DFT results

Crystal & Space group & Functional & Calculated band gap [eV] \\
\hline
C22H2F10O2S3 & P-1 & r2SCAN+D3(BJ) & 2.0 \\